Simulation summary

1. BaSrPtGe [#160], (11-20) face, 8.8 Å film: r2SCAN ⟨d_NN⟩ 2.800 Å, film thickness (nucleus to nucleus) 7.012 Å, minimum atomic pair distance r_min 2.476 Å